When a Zn₃SSeTe(010) slab (Cm) (6.1-Å-thick slab) is calculated with DFT-PBE, the nearest-neighbor distance averaged over all atoms is 2.390 Å, the slab thickness between the outermost nuclei is 4.684 Å and the min. internuclear distance is 2.286 Å.
When a rutile-type iridium(IV) oxide(001) slab (4.7-Å-thick slab) is calculated with DFT-PBEsol, the nearest-neighbor distance averaged over all atoms is 1.901 Å, the slab thickness between the outermost nuclei is 3.090 Å and the min. internuclear distance is 1.875 Å.